First-principles data

* orthorhombic VFe₄Rh (Cmmm, No. 65): DFT (r2SCAN) ε″ (interband, 0.5 eV) 39, ε″ (interband, 0.75 eV) 24, ε″ (interband, 1 eV) 23, ε″ (interband, 1.25 eV) 24, ε″ (interband, 1.5 eV) 23, ε″ (interband, 2 eV) 25
* orthorhombic La₄RuPt₂ (Pbam, No. 55): DFT (r2SCAN) ε″ (interband, 0.5 eV) 65, ε″ (interband, 0.75 eV) 46, ε″ (interband, 1 eV) 30, ε″ (interband, 1.25 eV) 24, ε″ (interband, 1.5 eV) 19, ε″ (interband, 2 eV) 16